{"compound": "PbRaTeO₆(11-20)", "space_group": "P312, #149", "system": "8.3 Å film", "method": "GGA-PBEsol", "surface energy γ [J/m2]": 0.91}
{"compound": "beta2-ThNa₂F₆(10-10)", "system": "20.7 Å film", "method": "r2SCAN+SOC", "remark": "doubtful: it includes the strain energy of another functional's geometry", "surface energy γ [J/m2]": 0.32}
{"compound": "W₅V₄(010)", "space_group": "C2/m, #12", "system": "8.6 Å film", "method": "HSE03", "remark": "doubtful: it includes the strain energy of another functional's geometry", "surface energy γ [J/m2]": 3.31}
{"compound": "SnPd₂(10-10)", "space_group": "P-62m, #189", "system": "12.8 Å film", "method": "BEEF-vdW", "remark": "doubtful: it includes the strain energy of another functional's geometry", "surface energy γ [J/m2]": 1.16}
{"compound": "InZrSeS(11-20)", "space_group": "R3m, #160", "system": "3.6 Å film", "method": "GGA-PBEsol", "surface energy γ [J/m2]": 0.59}
{"compound": "MgLiKO₂(100)", "space_group": "C2/m, #12", "system": "9.3 Å film", "method": "GGA-PBEsol", "surface energy γ [J/m2]": 0.76}
{"compound": "Ni₂LaMgP₂(11-20)", "space_group": "P-3m1, #164", "system": "5.9 Å film", "method": "HSE", "remark": "doubtful: it includes the strain energy of another functional's geometry", "surface energy γ [J/m2]": 1.37}
{"compound": "CeNiSb2", "space_group": "P4/nmm", "system": "(100) surface, 13.0 Å film", "method": "HSE", "remark": "doubtful: it includes the strain energy of another functional's geometry", "surface energy γ [J/m2]": 1.08}
{"compound": "Bi₂PdCa₆(10-10)", "space_group": "P-62m, #189", "system": "7.2 Å film", "method": "r2SCAN+SOC", "remark": "doubtful: it includes the strain energy of another functional's geometry", "surface energy γ [J/m2]": 0.56}
{"compound": "In₂PtSc(001)", "space_group": "Cmcm, #63", "system": "11.4 Å film", "method": "r²SCAN", "surface energy γ [J/m2]": 1.28}
{"compound": "CuPt₂Co(11-20)", "space_group": "R3m, #160", "system": "6.7 Å film", "method": "GGA-PBEsol", "surface energy γ [J/m2]": 2.27}
{"compound": "Al₆Cu₃Co(11-20)", "space_group": "P3m1, #156", "system": "4.1 Å film", "method": "r2SCAN+rVV10", "surface energy γ [J/m2]": 1.65}
{"compound": "Co₈Mo(101)", "space_group": "I4/mmm, #139", "system": "12.7 Å film", "method": "GGA-PBEsol", "remark": "doubtful", "surface energy γ [J/m2]": 3.07}
{"compound": "LaPdGa", "space_group": "P-62m", "system": "(10-10) surface, 6.2 Å film", "method": "r²SCAN", "surface energy γ [J/m2]": 1.13}
{"compound": "Na₂RbSbO₄(100)", "space_group": "I-42m, #121", "system": "11.9 Å film", "method": "r2SCAN+D3(BJ)-ATM", "surface energy γ [J/m2]": 0.67}
{"compound": "AlGaAu₂Ba(100)", "space_group": "P4/nmm, #129", "system": "4.6 Å film", "method": "HSE", "remark": "doubtful: it includes the strain energy of another functional's geometry", "surface energy γ [J/m2]": 0.71}
{"compound": "RbNaZnS2", "space_group": "C2/c", "system": "(001) surface, 10.6 Å film", "method": "MS1", "remark": "doubtful: it includes the strain energy of another functional's geometry", "surface energy γ [J/m2]": 0.28}
{"compound": "NaBi2NbO6", "space_group": "P21/c", "system": "(010) surface, 9.1 Å film", "method": "MACE-MPA-0 (machine-learned potential)", "surface energy γ [J/m2]": 0.46}
{"compound": "CuAuBa₂(010)", "space_group": "Amm2, #38", "system": "11.3 Å film", "method": "PET-OMAD-S (machine-learned potential)", "surface energy γ [J/m2]": 0.53}
{"compound": "MoVTaC₂(11-20)", "space_group": "R3m, #160", "system": "9.1 Å film", "method": "r²SCAN", "surface energy γ [J/m2]": 3.18}
{"compound": "Cu2InGaSe2Te2", "space_group": "C2", "system": "(100) surface, 14.7 Å film", "method": "PBEsol+D3", "remark": "doubtful: it includes the strain energy of another functional's geometry", "surface energy γ [J/m2]": 0.83}
{"compound": "SnNiPd(010)", "space_group": "P2₁/m, #11", "system": "9.4 Å film", "method": "HSE", "remark": "doubtful: it includes the strain energy of another functional's geometry", "surface energy γ [J/m2]": 1.46}
{"compound": "InCaCsBr₆(11-20)", "space_group": "P312, #149", "system": "3.6 Å film", "method": "r²SCAN", "surface energy γ [J/m2]": 0.14}
{"compound": "InGaPAs", "space_group": "Pmm2", "system": "(010) surface, 18.3 Å film", "method": "HISS", "remark": "doubtful: it includes the strain energy of another functional's geometry", "surface energy γ [J/m2]": 0.73}
{"compound": "AgAuCuSn", "space_group": "P21/m", "system": "(001) surface, 10.4 Å film", "method": "PET-OMAD-S (machine-learned potential)", "surface energy γ [J/m2]": 0.63}
{"compound": "Mg2Zn2S3Te", "space_group": "Cm", "system": "(010) surface, 8.0 Å film", "method": "GGA-PBEsol", "surface energy γ [J/m2]": 0.39}
{"compound": "InHBr(001)", "space_group": "C2/m, #12", "system": "13.4 Å film", "method": "HSE03", "remark": "doubtful: it includes the strain energy of another functional's geometry", "surface energy γ [J/m2]": 0.06}
{"compound": "HgYCsSe₃(110)", "space_group": "Cmcm, #63", "system": "4.1 Å film", "method": "GGA-PBEsol", "surface energy γ [J/m2]": 0.47}
{"compound": "TiSnS4", "space_group": "P21/c", "system": "(001) surface, 12.2 Å film", "method": "LDA", "remark": "doubtful: it includes the strain energy of another functional's geometry", "surface energy γ [J/m2]": -0.04}
{"compound": "GaNbHf₂(110)", "space_group": "P4/mmm, #123", "system": "7.3 Å film", "method": "GGA-PBEsol", "surface energy γ [J/m2]": 1.95}
{"compound": "hafnium(IV) oxide(100)", "space_group": "Pmn2₁, #31", "system": "6.8 Å film", "method": "PET-OMAD-S+D3(BJ) (machine-learned potential)", "surface energy γ [J/m2]": 2.16}
{"compound": "AgLuTe₂(10-10)", "space_group": "P-3m1, #164", "system": "11.1 Å film", "method": "GGA-PBEsol", "surface energy γ [J/m2]": 0.55}